Q: What does r²SCAN give for O interstitial in amorphous In-Ga-Zn-O (In:Ga:Zn = 3:1:1) (peroxide site, bond lengths at q = 0: O(1)–Ga 1.89 Å, O(1)–In 2.23 Å, O(2)–Zn 2.03 Å, O(2)–In 2.24 Å) (remark: a learned potential made the glass; not checked against measurements, and a related check on crystals missed; a single hole may be bound too weakly; one site in one model)?
A: The (0/1-) acceptor level below the conduction band is -0.06 eV, the (1-/2-) double acceptor level below the conduction band is 0.85 eV, the (0/1-) acceptor level above the valence band is 1.28 eV and the (1-/2-) double acceptor level above the valence band is 0.37 eV.

Q: What does PBE0-D3(BJ) give for the gas-phase reaction Zn(acac)2(NMe3) → Zn(acac)2 + NMe3 (acac: acetylacetonato) (remark: not checked against measurements)?
A: The DH_298 (bond dissociation enthalpy) is 43.2 kJ mol⁻¹ and the reaction entropy at 298 K and 1 bar is 145 J/(mol K).

Task: estimate the RPBE + harmonic transition-state theory on rescaled rev-vdW-DF2 geometries and vibrations result for inward hopping of N at the Al (111) facet (N areal density 2.0 nm⁻², initial state: most stable surface site, final state: most stable subsurface site no deeper than 2.15 Å) (remark: a lower route may have been missed).
Answer: log10 of the rate coefficient in 1/s at 200 °C 0.5, log10 of the rate coefficient in 1/s at 300 °C 2.7 and log10 of the rate coefficient in 1/s at 400 °C 4.2

Task: estimate the r²SCAN ΔSCF result for interstitial O next to interstitial O in cubic Y2O3 (space group Ia-3) (charge 0, atom: O with 1 O at 1.47 Å and 3 Y at 2.22 to 2.42 Å, part of the defect) (remark: such values missed their lab check).
Answer: binding-energy shift of the O 1s photoemission peak from its position in the defect-free material 2.88 eV, initial-state contribution to the O 1s core-level shift relative to the perfect crystal 2.59 eV and ΔE$_{B}$(O 1s) due to final-state effects (vs. the pristine host) 0.29 eV

Q: What does HSE06 on r²SCAN geometries give for an H atom (of a hydroxyl; nearest O at 0.994 and 1.82 Å; its O has In at 2.25 Å (which has 5 O), In at 2.27 Å (6 O), In at 2.34 Å (6 O)) at interstitial H (charge -1; as a hydroxyl; nearest metals Zn at 2.6 Å, In at 2.7 Å, In at 2.8 Å, Zn at 2.9 Å and Zn at 2.9 Å) in a-In-Zn-O (cation ratio In:Zn = 1:3) (remark: such values missed their lab check, which had only other elements; a learned potential made the glass; it may ionize in a larger cell; metals trap two of the electrons, and in HSE06 such forms are almost never as stable as charge +1)?
A: The ²H C_Q is 0.212 MHz and the asymmetry parameter of the nuclear quadrupole interaction is 0.03.

Q: What does harmonic transition-state theory on r²SCAN+rVV10//rev-vdW-DF2 give for the reaction CHC(O)O* → CC(O)O* + H* on Mo(321) (remark: the same calculation in rev-vdW-DF2 missed its lab check on barriers)?
A: The lg(k$_{fwd}$/s⁻¹) at 200 °C is 9.5, the lg(k$_{fwd}$/s⁻¹) at 300 °C is 10.2, the lg(k$_{fwd}$/s⁻¹) at 400 °C is 10.7 and the log10(k$_{rev}$/s⁻¹) at 300 °C, per site at unit coverages is 3.8.

Q: What does PBEsol on HSE06 geometries give for the P$_\text{Si}$–H$_\text{i}$ pair in α-quartz SiO$_{2}$ (q = +1, S = 1/2, approximately C1 symmetry) (remark: this charge is never the stable one)?
A: The net unpaired spin on all hydrogen atoms combined is 0.00 electrons, the net unpaired spin on all oxygen atoms combined is 0.42 electrons, the net unpaired spin on all phosphorus atoms combined is 0.57 electrons and the net unpaired spin on all silicon atoms combined is 0.01 electrons.

Task: estimate the r²SCAN+rVV10 result for a rearranged form of hydroxylated hexagonal La2O3(0001), with OH, after adsorbing 0.8 HF per nm² (1.20 nm² cell) (remark: a rebuilt layer, which a real surface needn't reach).
Answer: vacuum-level shift ΔE$_{vac}$ from the unmodified surface, with the slab-interior potential as reference 0.09 eV

Task: estimate the HSE06 result for an Au$_\text{i}$ center in 4H-SiC (minimum-energy configuration at every charge state) (remark: not checked against measurements).
Answer: change in defect formation energy at -1.5% volumetric strain under hydrostatic deformation, charge state -1, Fermi level at the VBM 461 meV, change in defect formation energy at +1.5% volumetric strain under hydrostatic deformation, charge state -1, Fermi level at the VBM -448 meV, ΔE$_{form}$ (-2% biaxial strain, (001) plane, q = -1, E$_{F}$ at VBM) 818 meV, ΔE$_{form}$ (+2% biaxial strain, (001) plane, q = -1, E$_{F}$ at VBM) -1012 meV, E$_{form}$(ε = -1%) − E$_{form}$(ε = 0), uniaxial σ ∥ [100], q = -1, E$_{F}$ = E$_{V}$, lowest-energy orientation 106 meV and E$_{form}$(ε = +1%) − E$_{form}$(ε = 0), uniaxial σ ∥ [100], q = -1, E$_{F}$ = E$_{V}$, lowest-energy orientation -225 meV

Q: What does r²SCAN+rVV10 give for a surface Cu atom (bonded to 9 Cu, and to Cl of the adsorbate; level with the adsorbate-free surface's top heavy atom; one of 4 alike) beside reacted Si(nPr)Cl3 (split into C3H7Cl2Si (on Cu) and Cl (on Cu)) on clean Cu(111) surface (at a coverage of 1.14/nm²) (remark: other products may be lower)?
A: The smallest bond length d(Cu–Cu) is 2.50 Å, the Cu-Cu bond length (max) is 2.59 Å and the distance from surface Cu to the bonded Cl atom of the adsorbate is 2.39 Å.

Task: estimate the ωB97M-V/SMD//B3LYP-D4 with no outer waters and a literature proton hydration energy result for the ionization of aqueous C$_{8}$H$_{6}$O$_{4}$ to C$_{8}$H$_{5}$O$_{4}$⁻ and H⁺ (ligand, in any protonation state: phthalate) (remark: this method missed its lab check; the method's mean absolute error on like measurements is 3.0 log units).
Answer: acid ionization constant (pK_a) at 25 °C 3.8 and ΔG° of reaction at 25 °C 21.5 kJ mol⁻¹

Task: estimate the PBEsol ΔSCF on r²SCAN geometries result for the F$_\text{i}$–O$_\text{i}$ pair in zincblende SiGe (space group F-43m, no. 216) (an ordered alloy, charge +1, atom: Si with 1 O at 1.61 Å, 1 F at 1.67 Å and 2 Ge at 2.35 Å, 1.6 Å from the defect) (remark: such values missed their lab check; one k-point can split like atoms by about 0.3 eV; the frozen core may make Si's shifts 10 to 20% too large).
Answer: binding-energy shift of the Si 2p photoemission peak from its position in the defect-free material 1.57 eV

Q: What does r²SCAN give for an Y$_\text{Si}$ center in zircon-type HfSiO$_{4}$?
A: The number of unpaired spins in charge state +3 is 0.0, the number of unpaired spins in charge state +2 is 1, the number of unpaired spins in charge state +1 is 0.0, the number of unpaired spins in charge state 0 is 1 and the number of unpaired spins in charge state -1 is 0.0.

Task: estimate the LDA result for polar o-HfO$_{2}$ with 25% of the cations replaced by Ti (0 GPa, one Hf$_{24}$Ti$_{8}$O$_{64}$ quasirandom supercell, spatially uniform +P to −P switching, cross-plane oxygen motion through Pbcm) (remark: the same calculation in r2SCAN+rVV10 missed its lab check; real films switch at far lower fields).
Answer: intrinsic coercive field from the maximum slope of the switching path, forward 15.6 MV/cm and backward intrinsic coercive field (maximum-slope estimate from the switching path) 15.7 MV/cm

Q: What does DD-PBE0 on r²SCAN+rVV10 geometries give for anatase-phase TiO$_{2}$ in which 1 Al and 1 Ta replace Ti atoms in a cell of 8 formula units (most stable configuration found, cell and ions fully relaxed, P-42m symmetry) (remark: not checked against measurements)?
A: The calculated band gap E$_{g}$ is 3.64 eV.

Q: What does r²SCAN give for oxygen vacancy with incorporated hydrogen near the interface of amorphous SiO$_{2}$ on amorphous InGaZnO$_{4}$, model 2 (d$_{int}$ = 0.5 Å (in a-InGaZnO$_{4}$, from interface #2)) (remark: one site in one model; the defect moves or rebonds away from this site; a lower structure may be missing; not checked against measurements)?
A: The E$_{b}$(H) referenced to H interstitial 5.0 Å inside a-SiO$_{2}$, bound > 0, E$_{F}$ = E$_{C}$ of a-InGaZnO$_{4}$ is 0.13 eV.

Q: What does ωB97M-V//ωB97X-D3(BJ) give for the gas-phase dissociative ionization e⁻ + iPr-fmd → (CH3)2CHNCHN⁺ (rearranged) + iPr + 2 e⁻ (parent molecule: the neutral radical of the N,N'-diisopropylformamidinato ligand) (remark: not checked against measurements)?
A: The thermochemical threshold at 0 K is 9.54 eV.

Q: What does r²SCAN+rVV10//rev-vdW-DF2 give for the reaction cyclo[C(CH2CH3)CCHCHCH]* + O* → cyclo[C(CHCH3)CCHCHCH]* + OH* on Ru(10-15) (remark: not checked against measurements)?
A: The ΔE of reaction with adsorbates at infinite separation is 0.08 eV.

Task: estimate the B2GP-PLYP-D3(BJ)//ωB97X-D3(BJ) result for the gas-phase dissociative ionization e⁻ + SnH2(NHMe2) → SnH(NHMe2)⁺ + H + 2 e⁻ (remark: not checked against measurements).
Answer: thermochemical threshold at 0 K 8.52 eV

Q: What does PW6B95-D3(BJ)//ωB97X-D3(BJ) give for the gas-phase oxidative addition Rh(EtCp) + SiH4 → RhH(EtCp)(SiH3) (remark: the same calculation in ωB97M-V missed its lab check on activation energies)?
A: The enthalpy of the transition state at 298 K relative to the separated reactants for step 2 of 2 on the triplet pathway is -60.6 kJ mol⁻¹.

Q: What does scalar-relativistic PBE0 give for an isolated pair of neutral Li and Hg atoms (lowest electronic state found, relative to the separate atoms) (remark: not checked against measurements)?
A: The energy relative to the separated atoms at R = 0.9 Å is 59.19 eV, the energy relative to the separated atoms at R = 1 Å is 38.97 eV, the energy relative to the separated atoms at R = 1.1 Å is 26.13 eV, the energy relative to the separated atoms at R = 1.2 Å is 17.86 eV, the energy relative to the separated atoms at R = 1.3 Å is 12.42 eV and the energy relative to the separated atoms at R = 1.4 Å is 8.737 eV.

Task: estimate the r²SCAN+rVV10 result for the band of the Si-Si stretch of SiH2 bonded to Cl and Si (mixed with the motion of the slab's own bonds; one mode per cell) at the reacting site after the step SiH3Cl(g) → SiH2Cl* + H* (at the two atoms of one dimer (bare Si and bare Si)) on clean Si(001)-2×1 (2.4 nm² cell) (remark: not checked against measurements; this method's intensities are noisy on Si and Ge, and weak ones by twofold or more; the product may have lower forms).
Answer: surface-normal component of the infrared intensity per cell 0.2 km/mol

Q: What does r²SCAN+rVV10 give for polar orthorhombic (Pca21) HfO2 with Gd on 6.25% of the cation sites and compensating vacancies on 1.56% of the O sites (stress-free, one quasi-random Hf30Gd2O63 cell, uniform polarization reversal with the polar and spacer layers swapping roles) (remark: this method missed its lab check; another path to the same state is lower; real films switch at far lower fields)?
A: The intrinsic coercive field from the maximum slope of the switching path, forward is 16.7 MV/cm and the backward intrinsic coercive field (maximum-slope estimate from the switching path) is 13.8 MV/cm.

Q: What does r²SCAN on r²SCAN+rVV10 geometries give for a C atom (bonded to O and Co, and to 2 Si and Ti of the surface) of intact adsorbed CoCp(CO)2 on pristine C54 TiSi$_{2}$(001) (at a coverage of 0.64/nm²) (remark: the thin slab distorts; the surface is metastable, as it has a lower form; at best metastable, as a reacted form is lower; a bond of the surface opens)?
A: The C Bader charge (ground state) is -0.94 e, the Bader charge of C with the core hole (hole charge included) is -1.16 e and the Bader electrons gained by the adsorbate upon core-hole creation (overestimates the charge transfer) is 0.85.

Q: What does r²SCAN+rVV10 give for the initially bare (10-10) surface of wurtzite ZnO, with 6.0 nm⁻² O each replaced by 2 Cl (1.34 nm² surface cell)?
A: The vacuum-level shift ΔE$_{vac}$ from the unmodified surface, with the slab-interior potential as reference is 1.32 eV.

Task: estimate the r²SCAN+rVV10 result for a free-standing (111) film of 2 cation layers cut from polar orthorhombic (Pca21) HfO2 (polar axis c, with 4 × (O replaced by 2 F) on each face per 45 Å² cell, faces named by its polarization as cut) (remark: not checked against measurements; the film left that phase as it relaxed, and what it became depends on the search; the phase may yet survive in DFT).
Answer: excess stress per surface in the direction of the 7.11 Å cell edge (positive values tensile) -1.37 N/m, surface excess stress per side of the slab, at right angles to the 7.11 Å cell axis (negative if compressive) 0.48 N/m and excess shear stress per face along the 7.11 Å cell edge (absolute value) 0.10 N/m

Task: estimate the LC-ωPBE-D3(BJ)/SMD//B3LYP-D4 with no outer waters result for the complexation equilibrium [Ni(H$_{2}$O)$_{6}$]²⁺ + C$_{7}$H$_{5}$N$_{2}$⁻ ⇌ [Ni(C$_{7}$H$_{5}$N$_{2}$)(H$_{2}$O)$_{5}$]⁺ + H$_{2}$O in water (ligand, in any protonation state: benzimidazole) (remark: the same calculation in ωB97M-V/SMD missed its lab check; the method's mean absolute error on like measurements is 8.8 log units).
Answer: log10 K$_{assoc}$ at T = 25 °C 11.2

Q: What does LAK on r²SCAN geometries give for an In atom (with a share of the trapped electrons; neighbours O at 2.09, 2.20, 2.37 and 2.59 Å; nearest metal Ga at 2.75 Å; 2.71 Å from the defect) at interstitial H (charge -1; as a hydroxyl; nearest metals Zn at 2.2 Å, In at 2.6 Å, Ga at 2.6 Å, In at 2.7 Å and In at 2.8 Å) in InGaZnO$_{4}$ quenched into the amorphous state at 3 K ps⁻¹ (remark: such values missed their lab check, which had only other elements; a learned potential made the glass; metals trap two of the electrons, and in HSE06 such forms are almost never as stable as charge +1; includes a lasting rearrangement of the glass)?
A: The C_Q(¹¹⁵In) is -431 MHz and the asymmetry parameter of the nuclear quadrupole interaction is 0.73.

Q: What does transition-state theory on ωB97M-V//r²SCAN+rVV10 give for tetrakis(dimethylamido)hafnium adsorbed on a full inhibitor layer of acetic acid (bound by AcOH + OH* → C2H3O2* + H2O; 4.5 per nm²), less one molecule per cell, on monoclinic ZrO$_{2}$(-111), hydroxylated (4.5 bridging OH per nm²) (A = 1.33 nm², P = 10 Pa) (remark: not checked against measurements; with estimated vibrations)?
A: The log10(θ) at adsorption-desorption equilibrium for the intact molecule, 250 °C, reactions ignored is -10.6.

Q: What does r²SCAN+rVV10 on rev-vdW-DF2 geometries give for an ordered monolayer of the thiol C12H26S (R-SH → RS* + H*, R = dodecyl, H* on a surface anion) on bare AlN(10-10) (2.59 molecules per nm², 2 per cell) (remark: this kind of calculation missed its lab check; such changes were mostly too negative)?
A: The WF shift vs. uncoated substrate (flat-band vacuum-level step) is -0.66 eV.

Q: What does r²SCAN give for an In atom (bonded to 6 O; 3.90 Å from the defect) at an O vacancy (charge +2; the missing O was bonded to 3 Ga; nearest metals Ga at 2.0 Å, Ga at 2.2 Å, Ga at 2.3 Å, Ga at 3.2 Å and Ga at 3.9 Å) in a-In-Ga-O (cation ratio In:Ga = 1:5) (remark: not checked against measurements; a learned potential made the glass; without the cell's charged background, about 0.2 eV higher per unit of positive charge; with the core hole its sign may differ)?
A: The initial-state chemical shift of the In 1s binding energy from its mean in the defect-free film is -0.06 eV and the initial-state In 1s core-level binding energy shift relative to the same atom in the defect-free structure is 0.26 eV.

Q: What does ωB97X-D3(BJ) give for gaseous GaMe3(NH3) (name: amminetrimethylgallium)?
A: The Hirshfeld atomic charge of Ga is 0.40 e, the stockholder (Hirshfeld) charge on each methyl ligand is -0.22 e and the sum of Hirshfeld atomic charges over the NH3 ligand is 0.28 e.